We ran DFT-PBEsol on a (1 0 0)-oriented surface of AlBa2LiS4 in P2_1/m, #11 (t_film = 13.7 Å) and found that its surface energy is 0.62 J/m².

We ran HSE03 on a (1 0 0)-oriented surface of K2CsAsO4 in I-42m, #121 (t_film = 9.6 Å) and found that its calculated energy band gap is 4.10 eV.

When a (0 0 1)-oriented surface of Pd4ScAs2 in P4_2/mnm, #136 (t_film = 4.0 Å) is calculated with DFT-HSE06, the calculated energy band gap is 0.00 eV.

When the neutral Br_I defect in AcBr2I in Cmcm, #63 (24-atom simulation cell) is calculated with SCAN, the calculated maximum bandgap in the neighbourhood of the Fermi energy is 3.374 eV and the calculated HOMO-LUMO energy gap ΔEHL is 3.374 eV.

We ran DFT-r2SCAN on Sn substituting for Al (next to 6 Al and 6 Co) in Co2Al5 in P63/mmc (1 in 20) and found that its substitution energy is 2.18 eV.

When GeSe2 (amorphous) is measured, the optical gap is 2.1 eV (298 K). We ran DFT-PBEsol on cristobalite-like germanium diselenide in I-42d, #122 and found that its calculated maximum bandgap in the neighbourhood of the Fermi energy is 1.345 eV and its calculated HOMO-LUMO energy gap ΔEHL is 1.345 eV.

When K6H4ClF in C2/m is calculated with HISS (remark: doubtful), the hole conductivity effective mass (directional harmonic mean) is 3.365 m_0.

When a (1 1 0)-oriented surface of Ni2Zr2GeSb in I-42d, #122 (t_film = 6.3 Å) is calculated with DFT-HSE06, the E_vac − EF is 4.03 eV.

We ran DFT-PBEsol on Pt7Rh2 in P-31m, #162 and found that its bulk modulus K is 290 GPa.

When the neutral Vac_Ru defect in RuV3 in Fm-3m, #225 (32-atom simulation cell) is calculated with DFT-HSE06, the density of states within about 0.4 eV of the Fermi energy is 0.694 states/eV per atom.

When the (001) surface of LaIrIn4 in Pmma (7.4 Å film) is calculated with DFT-HSE06, the calculated energy band gap is 0.00 eV.

We ran vdW-DF3-opt2 on the (100) surface of Au3Sn4 in C2/m (11.3 Å film) and found that its E_vac − EF is 4.48 eV.

When the (001) surface of YIr4Ge6 in I-42m (8.9 Å film) is calculated with HISS (remark: doubtful), the E_vac − EF is 5.00 eV.

We ran DFT-HSE06 on GaPt2SrGe in P4/nmm, #129 and found that its calculated energy band gap is 0.00 eV.

When a thin film exposing the (010) face of sodium gallate (NaGaO2) (film thickness ~7 Å) is calculated with HISS, the calculated minimum direct energy gap is 4.901 eV.

We ran PET-MAD-S 1.6 (machine-learned potential) on the Ge_As defect (next to 3 Pd and 6 Y) in PdYAs in P31m, #157 (1 in every 9 substituted) and found that its substitution energy is 0.77 eV.

When the (100) surface of CrRh8 in I4/mmm (8.0 Å film) is calculated with DFT-HSE06, the calculated energy band gap is 0.00 eV.

When the (10-10) surface of PtCu2 in P-3m1 (4.6 Å film) is calculated with HSE12s (remark: doubtful: it includes the strain energy of another functional's geometry), the surface energy is 1.77 J/m².

We ran DFT-r2SCAN on the Si_Ga defect (site 2 of 2) in Al5Ga3P8 in Amm2, #38 (1 in every 6 substituted) and found that its a is 3.905 Å, its b-axis lattice constant is 7.721 Å, its c is 21.52 Å, its ⟨d⟩ from the doped site to its 4 NNs is 2.282 Å and its lattice volume change on a per-atom basis is -0.861 %.

We ran DFT-HSE06 on the Cu_Pd defect in MnP-type palladium monosilicide in Pnma, #62 (1 in every 16 substituted) (remark: doubtful: it includes the strain energy of another functional's geometry) and found that its substitution energy is 1.72 eV.

When PdCaGe in P2_1/c, #14 is calculated with DFT (LDA) (remark: doubtful: it includes the strain energy of another functional's geometry), the ΔEf is -0.83 eV/atom.

We ran DFT-r2SCAN on CuYSe2 in P2/m, #10 and found that its hole conductivity effective mass (directional harmonic mean) is 0.394 m_0, its Hill-averaged shear modulus GH is 29.47 GPa, its Hill-averaged Young's modulus is 76.01 GPa, its polycrystalline Poisson's ratio ν (Hill average) is 0.289, its polycrystalline P-wave velocity is 4.225 km/s and its aggregate shear-wave velocity VS is 2.300 km/s.

When the neutral H_i defect in In3Pd12Sb in P4/mmm, #123 (32-atom simulation cell) is calculated with OFR2, the density of states within about 0.4 eV of the Fermi energy is 0.582 states/eV per atom.

When a (11-20)-oriented surface of CuMgAs in P3m1, #156 (t_film = 8.2 Å) is calculated with DFT-r2SCAN, the avg. NN distance rNN is 2.494 Å, the vertical distance between the film's topmost and bottommost nuclei is 6.599 Å and the closest atom–atom distance is 2.403 Å.

We ran HSE06+D3(BJ) on a nanosheet of tantalum diselenide (TaSe2) in R-3m, #166 (1 ML) and found that its density of states within about 0.2 eV of the Fermi energy is 0.489 states/eV per atom.

We ran DFT-PBEsol on the Ga_Sn defect (site 4 of 6) in Sn3InCuAu in P3m1, #156 (1 in every 18 substituted) and found that its substitution energy is -0.02 eV.

We ran AM05 on a neutral Sb-on-Al antisite (next to 1 As and 3 Sb) in InAl3As2Sb2 in R3m (32-atom cell, from the pure elements) (remark: doubtful: it includes the strain energy of another functional's geometry) and found that its defect formation energy is 1.75 eV.

When a (0 1 0)-oriented surface of SnAgAu4 in C2/m, #12 (t_film = 13.2 Å) is calculated with mBEEF (remark: doubtful), the density of states within about 0.2 eV of the Fermi energy is 0.237 states/eV per atom.

When a neutral As-on-Ga antisite (site 2 of 3) in Ga3P2As in Cc (36-atom cell, from the pure elements) is calculated with DFT-HSE06 (remark: doubtful: it includes the strain energy of another functional's geometry), the defect formation energy is 2.89 eV.

When the (010) surface of HfNiGe in Pnma (9.6 Å film) is calculated with DFT-r2SCAN, the surface energy is 2.33 J/m².

When the Zn_Mo defect (site 1 of 2) in molybdenum mononitride (MoN) in P6_3/mmc, #194 (1 in every 16 substituted) is calculated with vdW-DF3-opt1 (remark: doubtful: it includes the strain energy of another functional's geometry), the substitution energy is 1.65 eV.

We ran DFT-PBEsol on La4SbN2 in Cmcm, #63 and found that its density of states within about 0.4 eV of the Fermi energy is 0.607 states/eV per atom.